Simulation summary

- Na5IO6 in C2/m: QSGW minimum direct band gap (QSGW) 7.04 eV